Within r2SCAN+rVV10, a neutral C atom on P's site in clean GaP(001) with the (2×4) mixed-dimer reconstruction (slab model with a 2.36 nm² lateral cell) (remark: this method missed its lab check; includes a rearrangement of the surface) is found to have a segregation energy from the seventh atomic layer to the top atomic layer (negative if favourable) of 0.63 eV.
A neutral P atom on As's site in clean GaAs(001)-β2(2×4) (slab model with a 2.55 nm² lateral cell) was studied in rev-vdW-DF2//r2SCAN+rVV10 (remark: r2SCAN+rVV10 missed its lab check), where its segregation energy from the seventh atomic layer to the top atomic layer (negative if favourable) equals 0.32 eV, its segregation energy from the seventh atomic layer to the third atomic layer (a fourfold site) (negative if favourable) equals -0.06 eV, its segregation energy from the seventh atomic layer to the third atomic layer (a threefold site next to one anion) (negative if favourable) equals 0.32 eV and its segregation energy from the seventh atomic layer to the fifth atomic layer (negative if favourable) equals -0.02 eV.